Simulation summary

r2SCAN predicts that Ag₃Sc₃Sb₄ (space group I4̄3d) has an electric field gradient Vzz at Sc of 0.28 ×10²¹ V/m², an asymmetry parameter of the electric field gradient at Sc of 0.00, an absolute value of eQV_zz/h at the scandium nucleus of 1.50 MHz, a highest Sc NQR frequency of 0.321 MHz, an electric field gradient Vzz at Ag of -0.45 ×10²¹ V/m² and an asymmetry parameter of the electric field gradient at Ag of 0.00.
r2SCAN+rVV10 predicts that CdSrCs₂Sb₂ (space group Pmc2₁) has a hole effective mass along the c axis of 0.24 mₑ, a hole effective mass along [100] of 0.99 mₑ and a m*h,b of 1.5 mₑ.
r2SCAN predicts that IrYAs (space group P6̄2m) has an ωp of 2.54 eV, a r.m.s. Fermi speed of 3.60 ×10⁵ m/s, a product of resistivity and mean free path of 30.9 ×10⁻¹⁶ Ω m², a smallest intraband plasma frequency of 1.48 eV, an ωp,max of 3.88 eV and a ρ × λ (best axis) of 15.0 ×10⁻¹⁶ Ω m².
r2SCAN gives CsPmSe₂O₈ (space group P3̄) a formation energy of -1.67 eV/atom.
r2SCAN+rVV10 predicts that Sr2ZnTe3 (space group Pnma) has a minimum Zn–Te interatomic distance of 2.63 angstrom and a minimum Sr–Te interatomic distance of 3.27 angstrom.
r2SCAN+rVV10 predicts that Pu₂LiKCl₈ (space group P2/m) has a magnitude of ms(Pu) with SOC of 4.51 μB.
HSE06 predicts that Cu₃NbP₄O₁₆ (space group Pm) has a computed band gap in one spin channel of 3.42 eV.
r2SCAN predicts that In₂Pd₉Mg (space group P4/mmm) has a reflectivity (450 nm) of 61 %, a reflectivity (550 nm) of 65 %, a reflectivity (633 nm) of 64 % and a reflectivity (650 nm) of 63 %.
r2SCAN predicts that CaRhPdAs2 (space group I-4m2) has an average Bader volume per Ca atom of 13.8 Å³, an average Bader volume per Rh atom of 19.5 Å³, an average Bader volume per Pd atom of 18.8 Å³ and an average Bader volume per As atom of 20.2 Å³.
r2SCAN+rVV10 predicts that BiInMg (space group Pnma) has an ωp of 3.32 eV, a r.m.s. Fermi speed of 7.80 ×10⁵ m/s, a product of resistivity and mean free path of 37.5 ×10⁻¹⁶ Ω m², a smallest intraband plasma frequency of 2.96 eV, an ωp,max of 3.63 eV and a ρ × λ (best axis) of 32.0 ×10⁻¹⁶ Ω m².
r2SCAN+rVV10 gives PtRbCsS₂ (space group Imm2) an atomic volume of 27.2 Å³/atom.
r2SCAN predicts that La₃N₂Se (space group Cmcm) has an average Bader volume per La atom of 23.1 Å³, an average Bader volume per N atom of 16.2 Å³ and an average Bader volume per Se atom of 35.3 Å³.